low quartz (SiO2), (P_Si–P_Si) defect complex, total spin moment of 1 μB in the -1 charge state and 0 μB in the -2 charge state, with a metastable structure in the -2 charge state by DFT-r2SCAN (remark: one charge is never the lowest (negative U); it has rearranged away from the named sites; one vibration describes it poorly; such values missed their lab check) → dimensionless Huang–Rhys coupling constant S for the defect relaxing in charge state -1 from its charge -2 geometry 89, 1D effective phonon energy ħΩ, charge -1, -1/-2 CCD 21 meV, dimensionless Huang–Rhys coupling constant S for the defect relaxing in charge state -2 from its charge -1 geometry 65, 1D effective phonon energy ħΩ, charge -2, -1/-2 CCD 29 meV, FWHM at 0 K of the luminescence from hole capture by a centre of charge -2 0.53 eV